| crystal | space group | theory | electronic density of states near the Fermi level (within about 0.4 eV) [states/eV per atom] |
|---|---|---|---|
| Ti2Rh4Ni2B | No. 139 | DFT-r2SCAN | 0.543 |